crystal; symmetry; case; functional; remark; result
4H-SiC; -; complex formed by a C vacancy and an O atom occupying a C lattice site, on a hexagonal C lattice site and a quasi-cubic C lattice site, respectively, total spin moment 1 μB in the +3 charge state and 0 μB in the +2 charge state; HISS; "one charge is never the lowest (negative U); the pair isn't bound at some charges; such values missed their lab check"; emission FWHM at 0 K for electron capture in charge state +3 0.44 eV
monoclinic ZrO2; P21/c; As on O's site, on the O site with 3 Zr neighbours at a mean 2.09 Å, net spin 0 μB at charge +3 and 1 μB at charge +2, in a metastable form at charge +3; HSE; "it has rearranged away from the named sites; one charge is never the lowest (negative U); the host also self-traps holes; such values missed their lab check"; PL band width W(0 K) for hole capture by the +2 state 0.41 eV
rutile SnO2; P42/mnm, No. 136; Rh atom occupying a Sn lattice site, spin magnetic moments of 1 and 0 μB in charge states 0 and -1, respectively; r²SCAN; such values missed their lab check; PL band width W(0 K) for hole capture by the -1 state 0.47 eV
wurtzite AlN; P63mc; Si on Al's site next to a vacancy of N, net spin 0 μB at charge +2 and 1 μB at charge +1; HISS; "the pair isn't bound at some charges; such values missed their lab check"; "emission FWHM at 0 K for electron capture in charge state +2 0.54 eV; PL band width W(0 K) for hole capture by the +1 state 0.53 eV"
alpha-quartz SiO2; P3221, No. 154; complex formed by a P atom occupying a Si lattice site and a C atom occupying an O lattice site, spin magnetic moments of 2 and 1 μB in charge states +1 and 0, respectively; r²SCAN; such values missed their lab check; "emission FWHM at 0 K for electron capture in charge state +1 0.72 eV; PL band width W(0 K) for hole capture by the 0 state 0.68 eV"
bixbyite In2O3; -; complex formed by H in an interstitial position and a C atom occupying an O lattice site, spin magnetic moments of 1 and 0 μB in charge states +2 and +1, respectively; r²SCAN; "it has rearranged away from the named sites; one charge is never the lowest (negative U); the host also self-traps holes; such values missed their lab check"; PL band width W(0 K) for hole capture by the +1 state 0.42 eV
diamond (C); -; complex formed by a monovacancy and an O substitutional, spin magnetic moments of 0 and 1 μB in charge states +2 and +1, respectively; HISS; "may be a broken-symmetry spin state; such values missed their lab check"; emission FWHM at 0 K for electron capture in charge state +2 0.26 eV
2H-WSe2; -; Ti atom occupying a W lattice site, spin magnetic moments of 0 and 1 μB in charge states 0 and -1, respectively; DD-r²SCAN; "the spin is unsure; such values missed their lab check"; "emission FWHM at 0 K for electron capture in charge state 0 0.03 eV; PL band width W(0 K) for hole capture by the -1 state 0.03 eV"